With DFT-r2SCAN, we obtain for intermetallic TaCo₄Al₅ (space group P4/mmm, No. 123) an electronic DOS in a window of about ±0.2 eV centered on the Fermi energy of 0.398 states/eV per atom.
Calculations on calcium palladium phosphide (CaPdP) (space group P6₃/mmc, No. 194) (+2% biaxial strain in the (10-10) plane) with DFT-r2SCAN yield an electronic DOS in a window of about ±0.2 eV centered on the Fermi energy of 0.547 states/eV per atom, an E_strain of 6.810 meV per atom and a mean in-plane stress (negative in compression) of 2.749 GPa.
With BLYP, we obtain for intermetallic Zr₃W₂ (space group I4/mmm, No. 139) (-0.8% uniaxial strain along [001]) an electronic DOS in a window of about ±0.2 eV centered on the Fermi energy of 1.457 states/eV per atom.
Calculations on Pu2Pt2Ga (space group P4/mbm) with PET-OMat-S (machine-learned potential) (remark: not the ground state) yield a volume of 22 Å^3/atom.
Calculations on intermetallic AgCu₄Mg₃Zn (space group Fmm2, No. 42) with optB86b-vdW yield an electronic DOS in a window of about ±0.2 eV centered on the Fermi energy of 0.286 states/eV per atom.
With r2SCAN+D3(BJ), we obtain for cobalt dioxide (CoO₂) (space group R3̄m, No. 166) a calculated Eg of 0.0 eV.
Calculations on Ru2NiAl2 (space group I4mm) with DFT-r2SCAN yield an electronic DOS in a window of about ±0.2 eV centered on the Fermi energy of 0.978 states/eV per atom.
With PBEsol+DMFT, we obtain for TiCuAgF8 (space group P3m1) (at 4 GPa) a highest long-lived on-site d-electron moment in the paramagnetic (PM) phase of 0.981 Bohr magnetons, a highest instantaneous on-site magnetic moment of the d electrons of 0.994 Bohr magnetons and a QP mass enhancement of 1.000.